bare (110) face of RuAl, Br atom (bonded to 2 Ru of the surface; one of 2 alike) of reacted Br2 (split into 2 × Br (on Ru)), surface concentration Γ = 1.00 nm⁻² by PBEsol ΔSCF on r²SCAN+rVV10 geometries (remark: its lab check passed, but had no case like this; other products may be lower) -> core-level Br 3d5/2 binding energy (from the Fermi level, calibrated to one measured line) 69.11 eV